First-principles data

compound  symmetry  system  theory  remark  result
indium(III) arsenide (InAs)  -  antimony incorporated on the indium sublattice, q = +2  PBEsol  the host's gap nearly or wholly closes in this functional  Sb self-force constant (same in all directions) 9.4 eV/Å²
zinc-blende BP  F-43m  Sb on B's site, neutral  PBEsol  rough, as its electronic state depends on the k-points  on-site force constant of Sb along the softest direction 18.6 eV/Å²; on-site force constant of Sb along the intermediate principal axis 19.5 eV/Å²; largest eigenvalue of the on-site force-constant matrix of Sb 19.5 eV/Å²
cubic boron arsenide  F4̄3m  antimony incorporated on the boron sublattice, q = +2  PBEsol  from a small supercell, whose images affect the defect strongly  Sb self-force constant (same in all directions) 18.8 eV/Å²
C  Fd-3m  Sb on C's site, neutral, 1 unpaired electron  HSE06  rough, as its electronic state depends on the k-points; the force constants are rough  on-site force constant of Sb along the softest direction 51.0 eV/Å²; on-site force constant of Sb along the intermediate principal axis 61.5 eV/Å²; largest eigenvalue of the on-site force-constant matrix of Sb 61.5 eV/Å²
3C-silicon carbide  F4̄3m  antimony incorporated on the carbon sublattice, q = +1  HSE06  -  Sb self-force constant (same in all directions) 28.9 eV/Å²
rutile germania  -  antimony incorporated on the germanium sublattice, q = +1  HSE06  -  on-site force constant of Sb along the softest direction 36.1 eV/Å²; on-site force constant of Sb along the intermediate principal axis 40.8 eV/Å²; largest eigenvalue of the on-site force-constant matrix of Sb 58.3 eV/Å²
zinc-blende AlP  F-43m  Sb on Al's site, neutral  HSE06  from a small supercell, whose images affect the defect strongly; rough, as an atom is too loosely held to be harmonic; the force constants are rough  Sb self-force constant (same in all directions) 9.4 eV/Å²
wurtzite ZnO  P63mc  Sb on Zn's site, charge +1  HSE06  -  on-site force constant of Sb along the softest direction 16.5 eV/Å²; on-site force constant of Sb along the intermediate principal axis 17.2 eV/Å²; largest eigenvalue of the on-site force-constant matrix of Sb 18.3 eV/Å²
aluminum arsenide (AlAs)  -  antimony incorporated on the aluminum sublattice, q = +2  r²SCAN  -  Sb self-force constant (same in all directions) 11.6 eV/Å²
silicon (Si)  -  antimony substitutional, q = +1  PBEsol  -  Sb self-force constant (same in all directions) 12.1 eV/Å²
indium gallium zinc oxide (ZnInGaO₄)  R3m  antimony incorporated on the indium sublattice, ordered approximant, net defect charge +2 e  r²SCAN  -  on-site force constant of Sb along the softest direction 25.7 eV/Å²; on-site force constant of Sb along the intermediate principal axis 36.6 eV/Å²; largest eigenvalue of the on-site force-constant matrix of Sb 36.6 eV/Å²
zinc-blende InP  F-43m  Sb on In's site, charge +2  r²SCAN  -  Sb self-force constant (same in all directions) 11.5 eV/Å²